According to r²SCAN, an O atom (bonded to 1 In, 1 Ga and 1 Zn; 2.93 Å from the defect) at interstitial H (charge -1; as H on metal; nearest metals Ga at 1.6 Å, Zn at 2.4 Å, Ga at 3.3 Å, Zn at 3.4 Å and Zn at 3.5 Å) in InGaZnO4 in a low-density amorphous state at 4.75 g/cm³ (remark: not checked against measurements; a learned potential made the glass; usually not the lowest form at this charge; without the cell's charged background, about 0.2 eV higher per unit of positive charge; with the core hole its sign may differ) has an initial-state chemical shift of the O 1s binding energy from its mean in the defect-free film of -0.11 eV and a ΔE_B(O 1s, initial state) with respect to the same site in the defect-free cell of -0.07 eV.